Computed values

Si: silicon with 1 C, 1 F and 1 H added, and 2 Si removed, structure fbb364 / PBEsol / energy from the start -0.22 eV